Computed values

alpha-aluminium orthophosphate by PBE (remark: doubtful) → hole mass (harmonic mean over directions) 3.891 m_e
IKMgNiO6 (space group P312), ε_biax = +2.4% in the (0001) plane by PBEsol (remark: doubtful) → hole mass (harmonic mean over directions) 8.177 m_e
GaTe, sheet by GLLB-SC → hole mass (harmonic mean over directions) 0.368 m_e
WMoSeTe3 (space group P3m1), -0.5% biaxial strain in the (0001) plane by rev-vdW-DF2 (remark: doubtful) → hole mass (harmonic mean over directions) 1.619 m_e
AlInO3 (space group R3m) by AM05 (remark: doubtful) → hole mass (harmonic mean over directions) 1.498 m_e
HfO6SnZn2 (space group R3), pressurized to 4 GPa by rev-vdW-DF2 (remark: doubtful) → hole mass (harmonic mean over directions) 2.955 m_e
AsIn6P5 (space group Cm), +2% strain applied along the [001] axis by PBEsol → hole mass (harmonic mean over directions) 0.074 m_e, energy relative to the unstrained cell 2.540 meV/atom, uniaxial stress, positive in tension 1.726 GPa
CaH4O4Zn, nanosheet, biaxial in-plane strain ε = -1% by PBE (remark: doubtful) → hole mass (harmonic mean over directions) 1.296 m_e